{"formula": "rhombohedral In8Hf2C", "sg": "R-3m, rhombohedral", "xc": "r²SCAN", "net magnetization [Bohr magnetons per atom]": 0.0}
{"formula": "orthorhombic Al2GeSe", "sg": "Pmc21, orthorhombic", "xc": "r2SCAN+rVV10", "net magnetization [Bohr magnetons per atom]": 0.0}